- HfSn2SiO8 (Immm), (0 1 0) surface, 9.8 Å thick film: DFT-LDA EA 5.80 eV
- KCrOsO6 (P312), (11-20) surface, 7.6 Å thick film: DFT (PBEsol) (remark: not the ground state) EA 5.24 eV
- RbLiZnO2 (C2/m), (1 1 0) surface, 12.7 Å thick film: DFT (PBEsol) EA 1.66 eV
- ytterbium dibromide (YbBr2) (Pnnm), (0 1 0) surface, 6.8 Å thick film: r2SCAN meta-GGA (remark: 4f levels left out) EA 2.46 eV